First-principles data

A defect pair of B at a substitutional site and interstitial Cr in silicon-I (charge +1, spin 2, about Cs symmetry, nucleus: Si with 4 Si at 2.35 to 2.46 Å and 1 Cr at 2.47 Å, 2.47 Å from the atom with the most spin, mean of 2 alike) was studied in r2SCAN on HSE06 geometries, where its site spin magnetisation (Voronoi-cell integration) equals 0.077 electrons.

Interstitial Ru in monoclinic HfO2 (P21/c) (charge +2, spin 1, about Ci symmetry, nucleus: Hf with 7 O at 2.03 to 2.23 Å, 3.8 Å from the atom with the most spin, mean of 2 alike) was studied in HSE06 hybrid DFT (remark: the ground state is unsure), where its site spin magnetisation (Voronoi-cell integration) equals 0.003 electrons and its d contribution to the site's PAW-sphere spin magnetisation equals 0.003 electrons.

Mg incorporated on the Si sublattice in 4H-silicon carbide (4H polytype, charge 0, spin 1, on the quasi-cubic site of Si, about Cs symmetry, nucleus: Si with 4 C at 1.86 to 1.90 Å, 1.86 Å from the atom with the most spin) was studied in HSE06 hybrid DFT, where its site spin magnetisation (Voronoi-cell integration) equals 0.003 electrons, its s-orbital spin population in the atom's PAW sphere equals -0.003 electrons, its p-projected spin magnetization within the atom's PAW sphere equals -0.008 electrons and its d contribution to the site's PAW-sphere spin magnetisation equals 0.010 electrons.